| Compound | Space group | Case | Theory | Result | observed |
|---|---|---|---|---|---|
| LiTiO2 | I41/amd, No. 141 | - | DFT-r2SCAN | width of the clear window above the lowest plasmon 2.32 eV; chroma C* 63; lightness L* 77; redness a* 5; yellowness b* 63; least plasma energy over polarisations 1.73 eV | - |
| FeCoSi2 | R3, No. 146 | (11-20) face | DFT-r2SCAN | surface energy 2.21 J/m2 | - |
| BiInO3 | Pnma, No. 62 | (101) face | DFT-r2SCAN | ionization potential 5.08 eV | - |
| RhSn | P6/mmm, No. 191 | (11-21) face | DFT-r2SCAN | work function 4.53 eV | - |
| Cs2Rb2Te3S3 | P1, No. 1 | - | a fit to the RPA's screening (on r2SCAN's bands) | inverse range of the screening 1.13 Å⁻¹ | - |
| Fe5Ni3 | Cmmm, No. 65 | - | DFT-r2SCAN | magnetic moment 2.06 μB/atom | Fe0.625Ni0.375 (alloy): saturation moment per atom = 1.914 μB (2 K, mean moment, mainly fcc) |
| BaRh3Ge2 | P6/mmm | - | DFT-r2SCAN | density 8.94 g/cm³; energy above competing phases 6 meV/atom; cohesive energy 5.06 eV/atom; states at Fermi level 0.27 per eV per atom | - |
| Ba2PbSe | Cmcm | - | r2SCAN+rVV10 | density 6.00 g/cm³; energy above competing phases 54 meV/atom; cohesive energy 4.09 eV/atom; states at Fermi level 0.39 per eV per atom | - |